Simulation summary

r2SCAN molecular dynamics predicts that the recoil ejection of H from the surface of monoclinic HfO2(001) after amination, with bridging NH2 (3.8 per nm²) and bridging OH (3.8 per nm²) (kick along the outward normal to the H atom, which has 1 H-O bond to the surface and lies 1.39 Å below the highest atom, 1.06 nm² cell at 0 K, one trajectory after a recoil of 6.002 eV) has a kinetic energy of the H along the normal (at 40.21 fs) of 0.18 eV.
r2SCAN molecular dynamics gives the recoil ejection of H from the surface of HCl-modified H-Si(111) (originally one H on each top Si, 1.7 HCl/nm² added) (kick along the outward normal to the H atom, which has 1 H-Si bond to the surface and is outermost, 1.15 nm² cell at 0 K, one trajectory after a recoil of 4.131 eV) a kinetic energy of the H along the normal (at 1.98 fs) of 3.30 eV, a kinetic energy of the H along the normal (at 4.34 fs) of 1.89 eV, a kinetic energy of the H along the normal (at 7.51 fs) of 0.86 eV, a kinetic energy of the H along the normal (at 11.71 fs) of 0.44 eV and a kinetic energy of the H along the normal (at 18.8 fs) of 0.22 eV.